Computed values

Formula & Symmetry & Case & Functional & Remark & Result \\
\hline
Hf3Ti3Ge2Si & P31m & neutral missing titanium atom (VTi), cell size N_atoms = 27 & DFT (r2SCAN) & - & DOS within ~0.4 eV of E_F 0.714 states/eV per atom \\
Ti2FeAl3 & P63/mmc & neutral Al vacancy, 36-atom cell & SOGGA & doubtful: the result may owe much to the strain of another method's geometry & DOS within ~0.4 eV of E_F 1.114 states/eV per atom \\
W3Mo3RhPt & P-4m2 & neutral antisite rhodium on the platinum sublattice (RhPt), cell size N_atoms = 32 & rMS-RPBEl & - & DOS within ~0.4 eV of E_F 0.928 states/eV per atom \\
Mg15Y & P-6m2 & substitutional cadmium impurity at the magnesium site (CdMg) (site 1 of 5), 1 in every 45 substituted & DFT (PBEsol) & - & DOS within ~0.4 eV of E_F 0.478 states/eV per atom \\
Mn2Co4AlSn & C2/m & - & DFT (LDA) & - & DOS within ~0.4 eV of E_F 0.598 states/eV per atom; spin polarisation in the vicinity of the Fermi level 51.97 %; maximum local spin moment 2.732 μ_B \\
Sc2RuZn4 & P4/nmm & substitutional cadmium impurity at the zinc site (CdZn), 1 in every 16 substituted & HSE03 & - & DOS within ~0.4 eV of E_F 0.202 states/eV per atom \\
MgZr3N & Pm-3m & - & hybrid DFT (HSE06) & - & DOS within ~0.4 eV of E_F 0.428 states/eV per atom \\
BaPtZn & P6_3/mmc & substitutional lanthanum impurity at the barium site (LaBa), 1 in every 8 substituted & vdW-DF3-opt1 & doubtful & DOS within ~0.4 eV of E_F 0.468 states/eV per atom \\
Sn6Ge5Si & P3m1 & neutral missing germanium atom (VGe) (site 1 of 5), cell size N_atoms = 36 & DFT (PBEsol) & - & DOS within ~0.4 eV of E_F 0.236 states/eV per atom \\
NiAs-type SnCu & - & substitutional nickel impurity at the tin site (NiSn), 1 in every 16 substituted & DFT (r2SCAN) & - & DOS within ~0.4 eV of E_F 0.367 states/eV per atom \\
Nb2Cr3Al & R-3m & - & DFT (LDA) & - & DOS within ~0.4 eV of E_F 0.664 states/eV per atom \\
SrCa5Zn6 & Cmmm & - & DFT (r2SCAN) & - & DOS within ~0.4 eV of E_F 0.629 states/eV per atom \\
TiCu2Ge & P4/mmm & - & DFT (PBEsol) & - & DOS within ~0.4 eV of E_F 0.583 states/eV per atom \\
Sr3TaTi2O9 & P-3m1 & - & HISS+SOC & - & DOS within ~0.4 eV of E_F 0.180 states/eV per atom \\
LaNi4Cu & F-43m & substitutional cobalt impurity at the copper site (CoCu), 1 in every 4 substituted & HSEsol & - & DOS within ~0.4 eV of E_F 0.401 states/eV per atom; spin polarisation in the vicinity of the Fermi level -57.15 %; net spin magnetic moment per cell 8.238 μ_B; maximum local spin moment 1.947 μ_B \\
Ca2Pt7ZnP3 & I-4m2 & substitutional gold impurity at the platinum site (AuPt) (site 1 of 4), 1 in every 14 substituted & HISS & - & DOS within ~0.4 eV of E_F 0.231 states/eV per atom \\
ordered Mg0.25Zn0.75Pd & P4/mmm & - & DFT (PBEsol) & - & DOS within ~0.4 eV of E_F 0.234 states/eV per atom \\
SnSi3C & Imm2 & substitutional germanium impurity at the carbon site (GeC) (next to 4 Sn), 1 in every 10 substituted & hybrid DFT (HSE06) & - & DOS within ~0.4 eV of E_F 0.036 states/eV per atom \\
Ti3AgAl4 & P2/m & substitutional tungsten impurity at the titanium site (WTi) (next to 8 Al and 4 Ti), dopant: W, 8.33% & r2SCAN+SOC & - & DOS within ~0.4 eV of E_F 0.625 states/eV per atom \\
ordered Hf0.5Ti0.5Ni4 & P4/m & - & WC & - & DOS within ~0.4 eV of E_F 1.196 states/eV per atom \\
Ba2MoO4 & I4/mmm & - & vdW-DF2 & - & DOS within ~0.4 eV of E_F 0.410 states/eV per atom \\
HfPt4In & P21/m & neutral Ar interstitial, 24-atom cell & DFT (r2SCAN) & - & DOS within ~0.4 eV of E_F 0.299 states/eV per atom \\
MgAuBiTe3 & P21/m & - & r2SCAN+SOC & - & DOS within ~0.4 eV of E_F 0.244 states/eV per atom \\
Cu3Ge (tricopper germanide) & Pm-3m & - & vdW-DF3-opt2 & - & DOS within ~0.4 eV of E_F 0.332 states/eV per atom \\